Computed values

Crystal & Symmetry & Method & Remark & net magnetic moment μ [μ_B/atom] \\
\hline
ScHfAu2N & P3m1 & r2SCAN & - & 0.00 \\
Hg₂PdSb₂F₁₈ & No. 147 & r²SCAN+rVV10 & - & 0.00 \\
NiAs-type VP & No. 194 & r²SCAN+rVV10 & - & 0.00 \\
Ca₃Cu₁₂NiO₁₆ & No. 42 & HSE06 & - & 0.00 \\
La5Pt2Bi3Sb2 & P-3m1 & r²SCAN+D4 & - & 0.00 \\
Ga₂S₃ & No. 150 & vdW-DF3-opt2 & - & 0.00 \\
Os₂As₃Se & No. 12 & r²SCAN+rVV10 & - & 0.00 \\
CoTe & No. 194 & r2SCAN & - & 0.00 \\
Sc₃Ti₃N₅ & No. 12 & PBEsol & - & 0.00 \\
WAsPSe₂ & No. 156 & r²SCAN+rVV10 & - & 0.00 \\
TaNiB2 & I41/amd & r2SCAN & the magnetic order is undecided & 0.00 \\
RbTlTi₂O₅ & No. 14 & HSE06 & - & 0.00 \\
Lu₆V₃₆C₃₅ & No. 12 & r2SCAN & - & 0.00 \\
CuGa3O5 & C2/m & r²SCAN+U+rVV10 & - & 0.00 \\
ordered Hg₀.₂₅Cd₀.₇₅S & No. 215 & r²SCAN+rVV10 & - & 0.00 \\
Y4ScN5 & C2/m & r²SCAN+rVV10 & - & 0.00 \\